Computed values

[GFN1-xTB (tight binding)] GeSi3C3Sn (Pmm2): electronic DOS in a window of about ±0.2 eV centered on the Fermi energy = 0.184 states/eV per atom, G_H = 84.84 GPa, VRH-averaged elastic modulus E = 215.8 GPa
[revPBE] L12 Fe3Ga: electronic DOS in a window of about ±0.2 eV centered on the Fermi energy = 0.438 states/eV per atom, average Fermi velocity = 2.789 10⁵ m/s, electron spin polarization in an energy window around E_F = -52.70 %, largest single-site spin moment (m_max) = 2.402 Bohr magnetons; vs observed: Fe3Ga (Fm-3m): ordered moment = 1.5 μB (for Fe, 298 K, site A)